Simulation summary

compound, symmetry, system, method, remark, result
Sr2Bi2O7, Imma, "(010) biaxial strain, ε = -0.5%", PBEsol, -, volume 15.0 Å^3/atom
MgY2Rh2, Immm, pressure: 3 GPa, PBEsol, without LO-TO splitting, maximum zone-center phonon frequency (no LO-TO splitting) 339 cm⁻¹
TaNb2Au6Al3, Cmmm, -, HSE06, -, ΔE_f -0.24 eV per atom
Cd3Zn2S4Te, Imm2, -, PBEsol0, -, theoretical band gap E_g 1.92 eV
Mo2Rh, I4/mmm, -, HSE06, -, "near-Fermi-level density of states (DOS, window half-width ≈ 0.2 eV) 0.326 states/eV per atom; average Fermi velocity 8.331 10⁵ m/s"
InAl3Sb4, I-42m, -1% biaxial strain in the (100) plane, PET-OMAD-S (machine-learned potential), -, total energy per atom referenced to zero strain 1.361 meV per atom; average in-plane stress (σ_xx + σ_yy)/2 (tensile > 0) -0.734 GPa
ScPt2Ga, P4/mmm, -, PBEsol, -, min. optical phonon freq. at Γ (imag. as negative) 88.84 cm⁻¹
Cr3PdN, Pm-3m, -, LDA, -, volume 10.7 Å^3/atom
L12 FePt3, -, -, r2SCAN, not the ground state, min. optical phonon freq. at Γ (imag. as negative) 105.4 cm⁻¹
ZrNbGe2Sb2, P4mm, -, HSE06, -, volume 19.8 Å^3/atom
SnZrGe2O7, C2, -, mTASK, doubtful, hole effective mass m_h* harmonically averaged over directions 2.100 mₑ
BeAg2SnSe4, I-4, -, MACE-MPA-0 (machine-learned potential), -, Hill shear modulus 16.36 GPa; E_VRH 44.05 GPa; single-crystal elastic constant C11 62.79 GPa; single-crystal elastic constant C12 42.11 GPa; single-crystal elastic constant C13 40.43 GPa; single-crystal elastic constant C33 58.87 GPa